Simulation summary

A N–S defect pair (N_P–S_P) in zinc blende indium monophosphide (charge +1, Cs symmetry) was studied in PBEsol at r2SCAN's lattice, where its N–In separation averaged over 4 neighbours of the defect's nitrogen atom (64-site supercell, single-k-point sampling) equals 2.255 Å.